DFT results

| compound | case | theory | result |
|---|---|---|---|
| activated complex in the gas-phase protolytic reaction between PtClI(CO)2 and HI that yields PtI2(CO)2 and HCl | via the spin-singlet route | ωB97X-D3(BJ) | Pt-Cl distance (breaking bond) 2.52 Å; Pt-Cl Mayer bond order (breaking bond) 0.46; H-I distance (breaking bond) 1.95 Å; H-I Mayer bond order (breaking bond) 0.44; Pt-I distance (forming bond) 2.93 Å; Pt-I Mayer bond order (forming bond) 0.37 |
| the transition state of the gas-phase ligand exchange PtCl2(CO)2 + In(CH3)3 → Pt(CH3)Cl(CO)2 + In(CH3)2Cl | singlet path | ωB97X-D3(BJ) | Pt-Cl distance (breaking bond) 2.45 Å; Pt-Cl Mayer bond order (breaking bond) 0.57; In-C distance (breaking bond) 2.33 Å; In-C Mayer bond order (breaking bond) 0.70; Pt-C distance (forming bond) 2.53 Å; Pt-C Mayer bond order (forming bond) 0.24 |